In2Ga2TeS5 (Cm); r2SCAN+D3(BJ); formation energy -0.77 eV/atom